First-principles data

interstitial O at the (111) twin boundary in MnP-type NiSi, one solute atom per 1.14 nm² / RPBE (remark: not checked against measurements) / segregation energy from its most stable form, which pushes one Ni off its site into an interstice, in bulk NiSi (negative if bound) (most stable site) -1.77 eV